Calculations on SiMe3Cl adsorbed on a free monolayer of WSe2 (molecularly adsorbed at 0.66 per nm²) with r2SCAN+rVV10 yield a shortest nonbonded distance from adsorbate Cl to surface Se of 3.75 Å.